First-principles data

Formula; Symmetry; Functional; ΔE_mix vs. P4/nmm BaNaSeF and P4/nmm BaNaSF [meV atom⁻¹]
Ba4Na4Se3SF4; I4mm, No. 107; r²SCAN; 2.197